First-principles data

1. Sn$_{2}$KSiP$_{3}$ [Pmc2$_{1}$]: DFT-r2SCAN (remark: doubtful: it includes the strain energy of another functional's geometry) enthalpy of mixing ΔH$_{mix}$ from the Pnma end members KSn$_{3}$P$_{3}$ and KSi$_{3}$P$_{3}$ 38.35 meV per atom